DFT results

| Crystal | System | Theory | Remark | Thermochemical threshold at 0 K [eV] |
|---|---|---|---|---|
| e + Ru(CO)<sub>3</sub> → CO + Ru(CO)<sub>2</sub>+ + 2e (dissociative ionization, gas phase) | - | CCSD(T)//ωB97X-D3(BJ) | not checked against measurements; a large triples correction | 9.20 |
| the gas-phase dissociative ionization e⁻ + Co(SiH3)(CO)3 → Co(SiH3)(CO)2 + CO⁺ + 2 e⁻ | - | B2GP-PLYP-D3(BJ)//ωB97X-D3(BJ) | not checked against measurements; the double hybrid and the other functionals disagree; a ground state's spin is unsure | 17.45 |
| gas-phase dissociative electron attachment e⁻ + SiH3(Me-amd) → SiH2(Me-amd)⁻ + H | Me-amd: N,N'-dimethylacetamidinato | CCSD(T)//ωB97X-D3(BJ) | not checked against measurements | 2.33 |
| gas-phase dissociative ionization e⁻ + HfCl3(OtBu) → HfCl3 + OtBu⁺ (rearranged) + 2 e⁻ | - | ωB97M-V//ωB97X-D3(BJ) | not checked against measurements | 11.36 |
| polar dissociation of an isolated TiCl<sub>4</sub> molecule to TiCl<sub>3</sub>⁺ and Cl⁻ by electron impact | - | ωB97M-V//ωB97X-D3(BJ) | not checked against measurements | 9.20 |
| gas-phase dissociative ionization e⁻ + 4-CF3C6H4NH2 → C7H4F3 (SMILES FC(F)(F)c1cc[c]cc1) + NH2⁺ + 2 e⁻ | parent molecule: 4-(trifluoromethyl)aniline | ωB97M-V//ωB97X-D3(BJ) | - | 15.70 |
| dissociative ionization of gas-phase MoOBr<sub>3</sub> by electron impact to give MoOBr<sub>2</sub>⁺ + Br + 2e⁻ | - | CCSD(T)//ωB97X-D3(BJ) | not checked against measurements; some of this molecule's thresholds have a large triples correction | 11.67 |
| formation of the loosely bound complex NClBr⁻ and a free Br atom by DEA to NClBr<sub>2</sub> in the gas phase | - | r²SCAN-D4//ωB97X-D3(BJ) | not checked against measurements | -1.32 |
| the gas-phase dissociative ionization e⁻ + CoCl(CO)2 → Co(CO)2⁺ + Cl + 2 e⁻ | - | B2GP-PLYP-D3(BJ)//ωB97X-D3(BJ) | not checked against measurements | 10.71 |
| gas-phase ion-pair formation e⁻ + Hhfac → CF3C(OH)CHCO⁺ + CF3⁻ + e⁻ | parent molecule: hexafluoroacetylacetone (enol) | ωB97M-V//ωB97X-D3(BJ) | not checked against measurements | 8.78 |
| gas-phase dissociative ionization e⁻ + SnMe(OH)2 → Sn(OH)2 + CH3⁺ + 2 e⁻ | - | r²SCAN-D4//ωB97X-D3(BJ) | not checked against measurements | 10.90 |
| gas-phase dissociative electron attachment e⁻ + SnCl2(OiPr) → SnCl(OiPr) + Cl⁻ | - | r²SCAN-D4//ωB97X-D3(BJ) | not checked against measurements | -1.55 |
| reaction NO(g) + e⁻ → N⁺(g) + O⁻(g) + e⁻ | - | r²SCAN-D4//ωB97X-D3(BJ) | not checked against measurements | 19.77 |
| electron-attachment-induced dissociation of gaseous ReO into O⁻ and a neutral rhenium atom | - | CCSD(T)//ωB97X-D3(BJ) | not checked against measurements; some of this molecule's thresholds have a large triples correction; a ground state's spin is unsure; lacks the spin-orbit correction | 3.48 |
| reaction Si(CF<sub>3</sub>)<sub>3</sub>(g) + e⁻ → Si(CF<sub>3</sub>)<sub>2</sub>(g) + CF<sub>3</sub>⁺(g) + 2e⁻ | - | B2GP-PLYP-D3(BJ)//ωB97X-D3(BJ) | not checked against measurements | 11.34 |
| gas-phase dissociative ionization e⁻ + MoMe(CO) → MoMe⁺ + CO + 2 e⁻ | - | CCSD(T)//ωB97X-D3(BJ) | not checked against measurements | 8.28 |